Computed values

Ta3Mo (Immm) was studied in HSE, where its N(E) within ~0.2 eV of E<sub>F</sub> equals 0.757 states/eV per atom and its average Fermi velocity equals 5.688 10⁵ m/s.